Simulation summary

Experiment gives Si (Fd-3m) a density of 2.32 g/cm³ (diamond, 293 K) and a cohesive energy of 108 kcal/mol (298 K).
Task: estimate the DFT (PBE) result for diamond cubic silicon (Fd-3m, No. 227).
Answer: D_calc 2.28 g/cm³, signed distance to the hull of all other phases (positive above) 0 meV/atom and cohesive energy 4.56 eV per atom

Task: estimate the r2SCAN meta-GGA result for GdMg8Ag (P21/m) (remark: the magnetic order is undecided).
Answer: maximum local magnetic moment 7.52 Bohr magnetons, Js 0.00 T, absolute DOS spin polarization at EF 0.0 % and energy gain of the FM state over the most stable alternative spin configuration -1 meV per magnetic atom

Task: estimate the r2SCAN meta-GGA result for perovskite GdRhO3.
Answer: magnetization M 0.0 μB per atom

Q: What does r2SCAN meta-GGA give for monoclinic SrCa2Cl6 (C2/c, No. 15)?
A: The magnetization M is 0.0 μB per atom.